Calculated properties

Q: What does LDA give for an anti-aligned ZrSe2 bilayer in the AbC AcB registry (notation starts at the bottom, capitals mark anions, charge added by symmetric dual gating, carriers thermalized at 300 K, structure kept fixed, step is the potential change from the lower vacuum to the upper, each extrapolated to the plane centered between the outermost atoms) (remark: the same calculation in r2SCAN+rVV10 missed its lab check)?
A: The potential step at an electron density of 3×10¹³ cm⁻² is 40.2 mV.

Task: estimate the rev-vdW-DF2 result for the AbA–BcB stacking of bilayer MoSSe with its Se-Mo-S sheets in Se-to-Se contact (notation starts at the bottom, capitals mark anions, charge added by symmetric dual gating, carriers thermalized at 300 K, structure kept fixed, step is the potential change from the lower vacuum to the upper, each extrapolated to the plane centered between the outermost atoms) (remark: the same calculation in r2SCAN+rVV10 missed its lab check).
Answer: potential step at an electron density of 3×10¹³ cm⁻² -17.9 mV

Task: estimate the r²SCAN+rVV10 result for an α-In2Se3 homobilayer in the AbBcA BaCcB configuration with both tetrahedrally coordinated sides at the outer surfaces (notation starts at the bottom, capitals mark anions, charge added by symmetric dual gating, carriers thermalized at 300 K, structure kept fixed, step is the potential change from the lower vacuum to the upper, each extrapolated to the plane centered between the outermost atoms) (remark: this method missed its lab check).
Answer: potential step at an electron density of 3×10¹³ cm⁻² 10.4 mV

Task: estimate the rev-vdW-DF2 result for a vdW bilayer of InSe with zero twist angle and AbbA BccB stacking (notation starts at the bottom, capitals mark anions, charge added by symmetric dual gating, carriers thermalized at 300 K, structure kept fixed, step is the potential change from the lower vacuum to the upper, each extrapolated to the plane centered between the outermost atoms) (remark: the same calculation in r2SCAN+rVV10 missed its lab check).
Answer: potential step at an electron density of 3×10¹³ cm⁻² -18.0 mV